First-principles data

| crystal | symmetry | case | functional | remark | result |
|---|---|---|---|---|---|
| dissociation of adsorbed CH3CHCH2 into adsorbed CH3CHCH and H on Co(0001) | - | - | harmonic transition-state theory on optB88-vdW//rev-vdW-DF2 | the same calculation in rev-vdW-DF2 missed its lab check on barriers | 200 °C forward rate constant, log10(k/s⁻¹) 8.6; 300 °C forward rate constant, log10(k/s⁻¹) 9.5; 400 °C forward rate constant, log10(k/s⁻¹) 10.1; common logarithm of the rate constant of the back reaction in s⁻¹ per site, at 300 °C and unit coverages 8.7; log10 of the reactive sticking coefficient at 300 °C 0.0 |
| amorphous oxide with a metal composition of In:Ga:Zn = 2:1:2 | - | O atom (bonded to 2 In, 1 Ga and 1 Zn; 3.15 Å from the defect) at interstitial H (charge -1; as H on metal; nearest metals In at 1.8 Å, In at 2.0 Å, In at 3.0 Å, Ga at 3.0 Å and Zn at 3.2 Å) | HSE06 on r²SCAN geometries | such values missed their lab check; a learned potential made the glass; usually not the lowest form at this charge | C_Q (e²qQ/h) of ¹⁷O -1.42 MHz |
| Ir(CH3C(O)CHC(CH2)O)(acac) adsorbed on Al/Ir-terminated IrAl(110) | - | acac: acetylacetonate | optB88-vdW//rev-vdW-DF2 | the same calculation in rev-vdW-DF2 missed its lab check | formation energy relative to Ir(s), CH4(g), H2O(g) and H2(g) 9.33 eV |
| unsupported 8-cation-layer (111) slab cleaved from ferroelectric o-ZrO2 (Pca21) | - | polar direction c, 46 Å² surface cell with 1 F⁻ attached to the positive face and 1 O exchanged for F on the negative face | r²SCAN+rVV10 | not checked against measurements | E_surf (mean of both faces, relative to the crystal and free HF and H2O at 0 K) 1.0 J m-2; formation energy relative to bulk monoclinic P21/c and gas-phase HF and H2O at 0 K 212.5 meV per cation; energy of the parent bulk crystal relative to the bulk monoclinic (P21/c) phase 34.8 meV per cation; total-energy change from the pristine slab per charge pair introduced at the surfaces, with HF as reactant and H2O as product (negative = exothermic) -3.914 eV; vacuum level offset ΔE_vac (positive polar face minus negative polar face) 0.29 eV; ΔIP vs. bare film (bulk VBM reference, mean of both surfaces) -0.15 eV |
| a-InGaZnO4 obtained at a quenching rate of 3 K ps⁻¹ | - | Zn atom (neighbours O at 1.94, 1.97, 2.02 and 2.06 Å; H at 1.81 Å; nearest metal Ga at 2.85 Å; 1.81 Å from the defect) at interstitial H (charge 0; as H on metal; nearest metals Zn at 1.8 Å, Zn at 1.9 Å, Ga at 2.5 Å, Zn at 2.8 Å and Ga at 3.2 Å) | r2SCAN | a learned potential made the glass; the structure isn't a minimum in HSE06; this form is never the stable one in HSE06 | s-orbital spin population in the atom's PAW sphere -0.015 electrons; p-orbital spin population in the atom's PAW sphere -0.006 electrons; local d spin magnetization in the PAW sphere 0.080 electrons |
| gaseous AlH2(NHtBu) | - | name: (tert-butylamido)dihydridoaluminium | binary-encounter-Bethe (BEB) theory on Hartree-Fock orbitals with an ωB97M-V threshold | not checked against measurements | electron-impact total ionization cross section (TICS) at 70 eV 16.5 Å²; electron-impact total ionization cross section (TICS) at 100 eV 15.9 Å²; electron-impact total ionization cross section (TICS) at 200 eV 12.5 Å²; electron-impact total ionization cross section (TICS) at 500 eV 7.22 Å²; electron-impact total ionization cross section (TICS) at 1000 eV 4.35 Å² |
| α-quartz SiO2 | P3221 | Zr on Si's site, charge -1, spin 1/2, about C2 symmetry, nucleus: Si with 4 O at 1.58 to 1.63 Å, 3.21 Å from the atom with the most spin, mean of 2 alike | PBEsol on HSE06 geometries | a lower, rearranged state exists; the isotropic part lacks core polarization | ²⁹Si isotropic hf coupling (A_xx + A_yy + A_zz)/3 3.65 MHz; A_dip(²⁹Si) (A∥ = A_iso + 2A_dip) 0.36 MHz |
| Ir(111), with a quarter layer of O in fcc hollows (2×2) | - | surface Ir atom (bonded to O and 9 Ir, and to O of the adsorbate; 1.2 Å below the adsorbate-free surface's top heavy atom; one of 4 alike) beside reacted O3 (split into O2 (on Ir) and O (on Ir)), coverage 0.98 per nm² | RPBE ΔSCF on r²SCAN+rVV10 geometries | other products may be lower | Ir 4f7/2 binding energy (referenced to the Fermi level, calibrated to one measured line) 61.00 eV; Ir 4f7/2 chemical shift referenced to the substrate's own Ir 4f7/2 line 0.19 eV |
| scandium–zinc neutral-atom pair in isolation | - | energies in the center-of-mass system, collision at zero impact parameter, lowest state found | scalar-relativistic ωB97M-V | not checked against measurements | r_min at 1000 eV 0.519 angstrom; r_min at 3000 eV 0.3537 angstrom |
| fluorinated w-ZnO(10-10) (11.9 F/nm²) | - | ligand transfer F* + TiCl4 → Cl* + TiFCl3, which hands Cl to a top Zn atom (originally bonded to 4 F and 1 O; already with 1 Cl in place of as many F), in-plane supercell area: 1.34 nm2 | r²SCAN+rVV10 | not checked against measurements; the surface is metastable, as it has a lower form | pre-reaction adsorption energy, negative for a bound state -0.78 eV; ΔE_rxn (separated reactants → separated products) -0.65 eV; E(adsorbed products) − E(separated reactants) -1.56 eV; desorption energy of the product molecule 0.92 eV |
| amorphous In-Ga-Zn oxide (In:Ga:Zn = 1:3:2) | - | In atom (bonded to 5 O at 2.05 to 2.18 Å), defect-free, quenched sample 2 | r2SCAN | such values missed their lab check, which had only other elements; a learned potential made the glass | ¹¹⁵In NQCC (C_Q) 181 MHz; EFG asymmetry parameter η 0.48 |
| gas-phase dissociation ReO(NMe2) → ReO + NMe2 | - | - | CCSD(T)//ωB97X-D3(BJ) | not checked against measurements; some of this molecule's thresholds have a large triples correction; a ground state's spin is unsure; lacks the spin-orbit correction | energy required to break the bond at T = 0 K 3.90 eV |
| reaction Al(N(CH3)2)(CH3)* → Al(CH3)* + N(CH3)2* on Mo(111) | - | - | r²SCAN+rVV10//rev-vdW-DF2 | the same calculation in rev-vdW-DF2 missed its lab check | barrier height from the adsorbed reactant to the transition state 0.54 eV |
| elementary step CH3C(CH)CHC(CH2)CH2* + O* → CH3C(C)CHC(CH2)CH2* + OH* on Ru(10-15) | - | - | rev-vdW-DF2 | - | C-H bond length in the transition state (breaking bond) 1.26 angstrom; H–O distance in the transition state, forming bond 1.35 angstrom; ν‡ (magnitude of the imaginary frequency, fixed slab) 1118 1/cm; total net Bader charge of the adsorbed species in the TS geometry -1.55 e; zero-point energy correction to the forward activation energy -0.18 eV |
| AlRu | Pm-3m | [1-10]-oriented step edge on the (110) face, one-layer step without reconstruction, taken from a (4 4 -1) vicinal with 11.9 Å terraces, most stable PBEsol edge at the centre of the chemical potential window, lowest coordination at Al (CN 7), 0.5 more Al per period along the step than bulk and terraces account for | r²SCAN+rVV10 on rescaled PBEsol geometries | this method missed its lab check; not converged with the slab's thickness or the k-mesh | step energy per repeat unit at the midpoint of the pure-element chemical potential limits 213 meV; step energy per unit length at chemical potentials midway between the pure-element limits 50.4 meV/Å; E_step per period (Ru-rich, μ_Ru = μ of pure Ru) 563 meV; E_step per period (Al-rich, μ_Al = μ of pure Al) -138 meV |
| P6_3mc GaN with a substitutional S_N concentration of 9.2×10²⁰ cm⁻³ (2.08% of N sites) | - | neutral dopants on a regular lattice, r2SCAN cell of the dopant-free crystal, SOC off | LAK on r²SCAN geometries | the same calculation in HSE06 missed its lab check | m*_opt ∥ c (undoped host, rigid bands, same n) 0.390 m₀; m*_opt ⊥ c (undoped host, rigid bands, same n) 0.437 m₀ |